Simulation summary

## clean (100)-oriented iridium surface, recoil ejection of Ir from the surface, Ir given momentum along the outward surface normal, 8 Ir-Ir bonds to the rest of the surface, no atom above it, 1.18 nm² cell, 0 K
r2SCAN molecular dynamics results
remark: not checked against measurements
outward kinetic energy left to the Ir once it has escaped (estimated after a recoil of 9.032 eV): 0.50 eV
outward kinetic energy left to the Ir once it has escaped (estimated after a recoil of 11.46 eV): 2.96 eV